Simulation summary

At the PBE0 level, InAl₂As₃ in P3m1, no. 156 (+2.4% uniaxial deformation along [0001], cell otherwise fixed) shows a calculated band gap of 2.05 eV.

According to LDA, YRu₃Si₂ in P6/mmm, no. 191 (-0.5% (112̄0) biaxial strain) has a density of states within about 0.2 eV of the Fermi level of 0.897 states/eV per atom, an energy relative to the unstrained cell of 0.686 meV/atom and a mean in-plane stress, positive in tension of -1.663 GPa.